When CH2CO adsorbed on Ir(211) is calculated with rev-vdW-DF2, the minimum adsorbate–surface C–Ir distance is 2.02 Å, the C–H bond distance in the adsorbate is 1.10 Å, the d(C–C) in the adsorbate is 1.51 Å and the C–O bond distance in the adsorbate is 1.20 Å.